ωB97M-V//ωB97X-D3(BJ) gives the gas-phase ion-pair formation e⁻ + GeMe3(OiPr) → GeMe3⁻ + OiPr⁺ (rearranged) + e⁻ (remark: not checked against measurements) an E<sub>th</sub> (thermochemical, 0 K) of 8.40 eV. r2SCAN-D4//ωB97X-D3(BJ) predicts that the gas-phase dissociative ionization e⁻ + Mn(MeCp)(CO) → Mn(MeCp) + CO⁺ + 2 e⁻ (remark: not checked against measurements) has an E<sub>th</sub> (thermochemical, 0 K) of 14.93 eV. B2GP-PLYP-D3(BJ)//ωB97X-D3(BJ) predicts that dissociative electron capture by Si(NC<sub>4</sub>H<sub>8</sub>) to form Si + NC<sub>4</sub>H<sub>8</sub>⁻ in the gas phase (ligand: pyrrolidino) (remark: not checked against measurements) has an E<sub>th</sub> (thermochemical, 0 K) of 3.36 eV. B2GP-PLYP-D3(BJ)//ωB97X-D3(BJ) gives gas-phase NH<sub>2</sub>⁺ formation via e⁻ + MoCl<sub>2</sub>(NH<sub>2</sub>) → MoCl<sub>2</sub> + NH<sub>2</sub>⁺ + 2e⁻ (remark: not checked against measurements) an E<sub>th</sub> (thermochemical, 0 K) of 14.79 eV. CCSD(T)//ωB97X-D3(BJ) gives the gas-phase dissociative electron attachment e⁻ + TiF2Cl2 → TiF2Cl + Cl⁻ (remark: not checked against measurements; some of this molecule's thresholds have a large triples correction) an E<sub>th</sub> (thermochemical, 0 K) of 0.47 eV. CCSD(T)//ωB97X-D3(BJ) predicts that the gas-phase ion-pair formation e⁻ + ScCl2(SMe) → ScCl2⁺ + SMe⁻ + e⁻ (remark: not checked against measurements) has an E<sub>th</sub> (thermochemical, 0 K) of 9.13 eV. ωB97M-V//ωB97X-D3(BJ) gives dissociative ionization of gaseous AlBr<sub>2</sub>I into AlBrI + Br⁺ + 2 e⁻ by electron impact (remark: not checked against measurements) an E<sub>th</sub> (thermochemical, 0 K) of 15.84 eV. ωB97M-V//ωB97X-D3(BJ) gives the electron-induced heterolytic cleavage CrF<sub>5</sub> → CrF<sub>4</sub>⁺ + F⁻ in the gas phase (remark: not checked against measurements) an E<sub>th</sub> (thermochemical, 0 K) of 9.86 eV.